Calculated properties

* LuY₄Co₄Al₃ (Pmc2₁), (010)-oriented surface: r²SCAN work function 2.78 eV
* Mg2Zn7Sn2TeO16 (C2): HSE06 calculated least direct gap 3.32 eV, density 5.88 g/cm³